Simulation summary

trigonal In8Te3Se3S2 [P3m1], uniaxial strain ∥ [1-100]: +2.4%, transverse dimensions constant
functional: PET-OMat-S+D3(BJ) (machine-learned potential)
ΔE vs. the undeformed cell: 3.103 meV per atom
applied uniaxial stress (σ > 0 for tension): 1.329 GPa

tetragonal MoWO6 [P4mm], uniaxially strained by -3.6% along [110]
functional: PBE
ΔE vs. the undeformed cell: 23.74 meV per atom
applied uniaxial stress (σ > 0 for tension): -13.92 GPa